r2SCAN gives an H atom (of a hydroxyl; nearest O at 0.964 and 2.33 Å; its O has Ga at 1.87 Å (which has 5 O), Ga at 1.98 Å (5 O)) at interstitial H (charge +1; as a hydroxyl; nearest metals Ga at 2.5 Å, Ga at 2.5 Å, Ga at 2.8 Å, Ga at 2.8 Å and In at 3.0 Å) in amorphous In-Ga-Zn oxide (In:Ga:Zn = 1:4:1) (remark: such values missed their lab check, which had only other elements; a learned potential made the glass) a ²H NMR quadrupolar coupling parameter C_Q of 0.303 MHz and a quadrupole asymmetry parameter η of 0.04.
HSE06 gives W on C's site in 4H-SiC in P63mc (4H polytype, hexagonal (h) C site, charge +2, W relaxed off the site, like an interstitial beside a vacancy) (remark: from a small supercell, whose images affect the defect strongly) an on-site force constant of W along the softest direction of 24.0 eV/Å², a middle eigenvalue of the on-site force-constant matrix of W of 41.0 eV/Å² and a maximum principal value of the onsite force-constant tensor Φii of the tungsten atom of 42.5 eV/Å².
rev-vdW-DF2 predicts that the reaction Hf(cyclo[C(CH2)CHCHCHCH])(CH3O)(MeCp)(CH3)* → Hf(CH3O)(MeCp)(CH3)* + cyclo[C(CH2)CHCHCHCH]* on Hf/N-terminated HfN(100) (remark: this method puts whole depositions too far uphill; an adsorbate's ring lies on the surface, and has nearly left its metal) has a reaction energy for separately adsorbed reactants and products of -0.11 eV.
r2SCAN on r2SCAN+rVV10 geometries gives the reaction Ge-S + NH3 → Ge-NH2 + H-S of one molecule with one Ge-S bond in GeS2 in non-crystalline form (for one 2.14 Å Ge–S bond chosen for its low-energy transition state, attacked Ge coordinated by 3 S, leaving S by 2 Ge, Ge–S–Ge angle 100°) (remark: barely checked against measurements; a learned potential made the glass; probably about 0.2 eV too low, to judge by coupled cluster on molecules; the attacked bond doesn't fully break) an ETS (vs. free gas + empty glass) of -0.06 eV and an activation energy relative to the molecule's lowest-energy state next to the bond of 1.67 eV.
transition-state theory on PBEsol with r2SCAN+rVV10's prefactor predicts that a single molybdenum adatom on Al(111) whose surface layer is a quarter Ga (remark: not checked against measurements; the adatom is metastable, as it's lower once it enters or rearranges the surface; functionals disagree on its spin; the added element's arrangement is assumed; the prefactor is assumed, and may be tenfold off; only a scale, as the barrier is under 3 kT) has a Γex per path for adatom exchange with a surface atom at 25 °C of 1.2e+12 s⁻¹, a Γex per path for adatom exchange with a surface atom at 100 °C of 1.5e+12 s⁻¹, a Γex per path for adatom exchange with a surface atom at 250 °C of 2e+12 s⁻¹ and a Γex per path for adatom exchange with a surface atom at 400 °C of 2.4e+12 s⁻¹.
PBEsol (partly with r2SCAN force constants) + T-matrix and Boltzmann transport predicts that interstitial Fe (Fe_{i}) in wurtzite zinc oxide in P63mc (defect conc. 1E20/cm3, q = +3, 5 unpaired e⁻, excl. free-carrier scattering) (remark: the same calculation in r2SCAN missed its lab check on dopants that give free carriers; the defect's scattering is probably a little low; leaves out scattering by the defect's spin or reorientation; the longest shear waves are probably too slow) has a mean phonon scattering rate at 0.5 THz due solely to defect-induced IFC changes of 0.19 ns⁻¹ and a mean phonon scattering rate at 1 THz due solely to defect-induced IFC changes of 2.6 ns⁻¹.
r2SCAN+rVV10 gives the band of the bend of OH bonded to two Hf (the 2nd highest in wavenumber of 3 such; 3 modes per cell) at the reacting site after the step O-H* + O-MoO2Cl* → (O)2MoO2* + HCl (earlier: MoO2Cl2 binds at O-H and loses Cl as HCl) on hydroxylated monoclinic HfO2(001) (bridging OH density 7.6 nm⁻²) (1.1 nm² supercell) (remark: not checked against measurements; the product may have lower forms) a surface-normal component of the infrared intensity per cell of 39 km/mol.
r2SCAN gives H migration by the interstitial mechanism in ZrSiO4 in I41/amd (path: the lowest for long-range travel, charge -1) (remark: not checked against measurements) a lowest principal value of the elastic dipole difference, saddle point minus orientation-averaged ground state (positive = expansive) of -6.4 eV, a middle eigenvalue of ΔP = P_saddle − ⟨P_ground state⟩, with ⟨ ⟩ the average over orientations (positive for lattice expansion) of -1.3 eV and a maximum eigenvalue of the elastic dipole difference P_saddle − ⟨Pgs⟩, with ⟨ ⟩ the average over orientations (positive = expansive) of 3.8 eV.